DFT results

With OFR2, we obtain for Pd2AuZn3 [P4/mmm] (at 5 GPa) a density of states within about 0.2 eV of the Fermi energy of 0.265 states/eV per atom.
With rVV10, we obtain for Pt2VS5Se [P3m1] a density of states within about 0.2 eV of the Fermi energy of 0.277 states/eV per atom, a spin polarization around the Fermi energy of 73.84 %, a Voigt–Reuss–Hill shear modulus of 26.16 GPa, an E_VRH of 66.22 GPa, a C11 of 148.0 GPa and a C12 of 54.42 GPa.